DFT results

Within MACE-MPA-0 (machine-learned potential), spinel CdAl2O4 (space group Fd-3m) is found to have a modulus of rigidity (Hill average) of 64.20 GPa, a VRH Young's modulus of 170.6 GPa, a c$_{11}$ of 206.1 GPa, a c$_{12}$ of 146.4 GPa, a c$_{44}$ of 106.5 GPa and an isotropic Poisson ratio (VRH) of 0.329.

1T-ZrS2 (space group P-3m1) was studied in r²SCAN+D3(BJ), where its modulus of rigidity (Hill average) equals 25.94 GPa, its VRH Young's modulus equals 63.36 GPa, its c$_{11}$ equals 143.2 GPa, its c$_{12}$ equals 28.22 GPa, its c$_{13}$ equals 8.37 GPa and its c$_{33}$ equals 37.94 GPa.